Computed values

Compound & System & Method & Remark & Thermochemical onset at 0 K [eV] \\
\hline
gas-phase dissociative electron attachment e⁻ + InMe2I → InMeI⁻ + CH3 & - & ωB97M-V//ωB97X-D3(BJ) & not checked against measurements & 0.41 \\
the gas-phase dissociative electron attachment e⁻ + C2H5Br → CH2BrCH2 + H⁻ & parent molecule: bromoethane & PBE0-D3(BJ)//ωB97X-D3(BJ) & not checked against measurements & 3.47 \\
reaction TeH(SiH$_3$)(g) + e⁻ → TeH⁻(g) + SiH$_3$⁺(g) + e⁻ & - & B2GP-PLYP-D3(BJ)//ωB97X-D3(BJ) & not checked against measurements & 8.70 \\
gas-phase DEA reaction TiFCl + e⁻ → TiF + Cl⁻ & - & PBE0-D3(BJ)//ωB97X-D3(BJ) & not checked against measurements & 1.37 \\